Calculated properties

[N12-SX] copper indium sulfide(11-20) surface (space group #160), 3.9 Å thick film: ionization potential (IP) = 5.90 eV; vs lab value: CuInS2 (I-42d): ionisation energy 5.05 eV
[r2SCAN+D3(BJ)] HgZn2S2Se (space group R3m), (11-20) surface, 3.9 Å film: surface formation energy = 0.35 J m⁻²